Computed values

Crystal	Theory	Remark	Result	expt.
NbS2/ZrNCl monolayer junction	r2SCAN+rVV10 with HSE06 band edges	this method failed a lab check: a barrier's change between two contacts, against spectra	E_c − E_F at the interface 1.64 eV; E_F − E_v at the interface 1.24 eV	-
V (110)/orthorhombic perovskite-structured SrHfO3 (001) stack	r2SCAN+rVV10 with HSE06 band edges	-	E_c − E_F at the interface 1.06 eV	-
fcc Pd (100)/4H SiC (11-20) Schottky contact	r2SCAN+rVV10 with HSE06 band edges	this method failed a lab check: a barrier's change between two metals on one substrate	E_c − E_F at the interface 1.94 eV; E_F − E_v at the interface 1.20 eV	-
α-Al (110)/perovskite KTaO3 (110) Schottky contact, coincidence cell 2	r2SCAN+rVV10 with HSE06 band edges	this method failed a lab check: a barrier's change between two metals on one substrate	E_c − E_F at the interface -0.177 eV; E_F − E_v at the interface 3.61 eV	-
Rh on top of Cd2SeTe (110)	r2SCAN with HSE06 band edges	this method failed a lab check: a barrier's change between two contacts on one III–V crystal; this method failed a lab check: a barrier's change between two nitrides or other such compounds on Si or Ge	E_c − E_F at the interface -0.150 eV; E_F − E_v at the interface 1.25 eV	-
α-W (110)/tetragonal AlInP2 (112) [zincblende (110)] Schottky contact	r2SCAN+rVV10 with HSE06 band edges	this method failed a lab check: a barrier's change between two metals on one substrate	E_c − E_F at the interface 1.22 eV; E_F − E_v at the interface 0.971 eV	-
P-62m TaN(10-11) on Fm-3m SrTe(100)	r2SCAN+rVV10 with HSE06 band edges	this method failed a lab check: a barrier's change between two metals on one substrate	E_c − E_F at the interface 0.777 eV; E_F − E_v at the interface 1.42 eV	-
W(110) on LiNbO3(11−20) (lithium niobate structure)	r2SCAN+rVV10 with HSE06 band edges	-	E_c − E_F at the interface 0.883 eV	-
In (001)/PdSe2 monolayer junction	r2SCAN+rVV10 with HSE06 band edges	the sheet didn't stay whole; this method failed a lab check: a barrier's change between two contacts, against spectra	E_c − E_F at the interface 0.635 eV; E_F − E_v at the interface 1.61 eV	-
Fm-3m Au(111) on Cm ScAl3N4(010) [wurtzite (11-20)]	r2SCAN+rVV10 with HSE06 band edges	this method failed a lab check: a barrier's change between two metals on one substrate	E_c − E_F at the interface 2.81 eV; E_F − E_v at the interface 2.23 eV	-
face-centered cubic Ag (111)/cubic CdF2 (111) Schottky contact	r2SCAN+rVV10 with HSE06 band edges	this method failed a lab check: a barrier's change between two metals on one substrate	E_c − E_F at the interface 0.500 eV; E_F − E_v at the interface 4.72 eV	-
tetragonal TaTe4 (100)/rock-salt MgO (100) Schottky contact	r2SCAN+rVV10 with HSE06 band edges	this method failed a lab check: a barrier's change between two metals on one substrate	E_c − E_F at the interface 5.19 eV; E_F − E_v at the interface 1.50 eV	-
I4/mmm ZrH2(101) on Fm-3m LiF(100)	r2SCAN+rVV10 with HSE06 band edges	this method failed a lab check: a barrier's change between two metals on one substrate	E_c − E_F at the interface 5.06 eV; E_F − E_v at the interface 6.79 eV	-
pyrite-type CuS2 (100)/rhombohedral Al2O3 (0001) Schottky contact	r2SCAN+rVV10 with HSE06 band edges	this method failed a lab check: a barrier's change between two metals on one substrate	E_c − E_F at the interface 7.01 eV; E_F − E_v at the interface 1.19 eV	-
tetragonal Ba2Nb5O9 (001)/cubic AlSb (100) Schottky contact, coincidence cell 2	r2SCAN+rVV10 with HSE06 band edges	this method failed a lab check: a barrier's change between two metals on one substrate	E_c − E_F at the interface 1.11 eV; E_F − E_v at the interface 0.446 eV	-
a-AlGaO3 on GaN	r2SCAN with hybrid band edges	a learned potential made the glass; this method failed a lab check: barrier for electrons	CBO (AlGaO3 relative to GaN) 1.22 eV	-
L12 NbIr3 (100)/perovskite KTaO3 (100) Schottky contact	r2SCAN+rVV10 with HSE06 band edges	this method failed a lab check: a barrier's change between two metals on one substrate	E_c − E_F at the interface -0.129 eV; E_F − E_v at the interface 3.56 eV	-
bcc Na (110)/monoclinic HfO2 (111) Schottky contact	r2SCAN+rVV10 with HSE06 band edges	this method failed a lab check: a barrier's change between two metals on one substrate	E_c − E_F at the interface 0.755 eV; E_F − E_v at the interface 4.91 eV	-
VSe2/SnSe monolayer junction	r2SCAN+rVV10 with HSE06 band edges	this method failed a lab check: a barrier's change between two contacts, against spectra	E_c − E_F at the interface 1.42 eV; E_F − E_v at the interface 0.121 eV	-
tetragonal TiH2 (101)/hexagonal AlN (0001)A Schottky contact, coincidence cell 2	r2SCAN+rVV10 with HSE06 band edges	this method failed a lab check: a barrier's change between two metals on one substrate	E_c − E_F at the interface 1.80 eV; E_F − E_v at the interface 3.84 eV	-
MAX-phase Ti2GaN (0001)/rock-salt MgO (100) Schottky contact	r2SCAN+rVV10 with HSE06 band edges	this method failed a lab check: a barrier's change between two metals on one substrate	E_c − E_F at the interface 2.54 eV; E_F − E_v at the interface 4.16 eV	-
tetragonal MnGa (110)/tetragonal BiOF (001) Schottky contact	r2SCAN+rVV10 with HSE06 band edges	this method failed a lab check: a barrier's change between two metals on one substrate	E_c − E_F at the interface 0.269 eV; E_F − E_v at the interface 3.93 eV	-
anti-ThCr2Si2-type La2BiO2 (101)/cubic BaO (100) Schottky contact	r2SCAN+rVV10 with HSE06 band edges	this method failed a lab check: a barrier's change between two metals on one substrate	E_c − E_F at the interface 0.944 eV; E_F − E_v at the interface 2.28 eV	-
monolayer GaTe on W(111)	r2SCAN+rVV10 with HSE06 band edges	the sheet didn't stay whole; this method failed a lab check: a barrier's change between two contacts, against spectra	E_c − E_F at the interface 1.09 eV; E_F − E_v at the interface 1.03 eV	-
HfN (100)/phosphorene monolayer junction	r2SCAN+rVV10 with HSE06 band edges	this method failed a lab check: a barrier's change between two contacts, against spectra	E_c − E_F at the interface 0.150 eV; E_F − E_v at the interface 1.37 eV	-
P4/mmm MnIr(112) on Pnma YAlO3(001)	r2SCAN+rVV10 with HSE06 band edges	this method failed a lab check: a barrier's change between two metals on one substrate	E_c − E_F at the interface 4.08 eV; E_F − E_v at the interface 3.28 eV	-
P-3m1 PtSe2(0001) on Fm-3m Li2Se(111)	r2SCAN+rVV10 with HSE06 band edges	this method failed a lab check: a barrier's change between two metals on one substrate	E_c − E_F at the interface 3.19 eV; E_F − E_v at the interface 0.487 eV	-
hexagonal MnSb (10-10)/cubic CuI (110) Schottky contact	r2SCAN+rVV10 with HSE06 band edges	this method failed a lab check: a barrier's change between two metals on one substrate	E_c − E_F at the interface 1.64 eV; E_F − E_v at the interface 0.920 eV	-
Sr on Ge(001)	r2SCAN with HSE06 band edges	-	E_c − E_F at the interface 0.107 eV; E_F − E_v at the interface 0.546 eV	-
Rh (001)/wurtzite-structured ZnO (10−10) stack	r2SCAN+rVV10 with HSE06 band edges	-	E_c − E_F at the interface 0.482 eV	-
W (110)/Al2O3 (01−12) (corundum type) stack	r2SCAN+rVV10 with HSE06 band edges	-	E_c − E_F at the interface 3.86 eV	W on Al2O3: Schottky barrier for electrons 3.9 eV (film, STM hot-electron injection)
hexagonal Co (0001)/cubic Li3Sb (111) Schottky contact	r2SCAN+rVV10 with HSE06 band edges	this method failed a lab check: a barrier's change between two metals on one substrate	E_c − E_F at the interface 0.427 eV; E_F − E_v at the interface 0.602 eV	-